We ran PBE+D3(BJ) on InVS2Se2 (Cm) and found that its ΔH_f is -0.49 eV per atom.
We ran GFN1-xTB (tight binding) on monoclinic ordered Si0.5Ge0.5 (Cm) ([010], [001] shear strain component = +3%) and found that its theoretical minimum direct band gap is 0.682 eV.